LuYTi₂O₆ (P4/mmm) | SevenNet-0 (machine-learned potential) (remark: without LO-TO splitting) | highest zone-center phonon: 702 cm-1
Sr2ScNbO6 (Pmm2) | MACE-MPA-0+D3(BJ) (machine-learned potential) | formation energy: -3.26 eV/atom
KAlSnO₄ (P31c) | PBEsol (remark: doubtful) | hole mass (harmonic mean over directions): 2.894 m_e
CoNiTi₂O₆ (R3), +3.6% uniaxial deformation along [0001] | PBEsol (remark: not the ground state) | volume: 10.0 Å³/atom
ZnSe, +1% uniaxial deformation along [111] | PBEsol | lowest optical phonon at the zone centre (negative if imaginary): 206.4 cm⁻¹
NbVW₂ (P2/m), +1.2% uniaxial deformation along [010] | PBE | longest distance from W to its first shell of neighbours: 3.206 Å | mean transverse strain: -0.426 %
TiSnS₄ (Pc) | HSE06 (remark: doubtful: the k-points may have missed a band edge, or a crossing of bands) | computed smallest direct gap: 0.984 eV
MgGeN₂ (P3m1), (0001) biaxial strain, ε = +1% | PBE | energy relative to the unstrained cell: 2.066 meV/atom | mean in-plane stress, positive in tension: 2.833 GPa
Ge5C7 (P3m1) | MACE-MPA-0 (machine-learned potential) (remark: without LO-TO splitting) | highest zone-center phonon: 1009 cm-1
SiO₂ (C222₁), (100) biaxial strain, ε = -3% | r²SCAN | electron effective mass: 0.53 m_e [measured: SiO2 (amorphous): electron mass 0.5 m_e (film, tunnelling effective mass, thermally grown thin oxide, Fowler-Nordheim tunnelling)]
Co₃NiSiGe (Pm) | revPBE | computed band gap: 0.00 eV
SrMgGe (F-43m) | GW (G0W0 from PBE) | computed smallest direct gap: 1.270 eV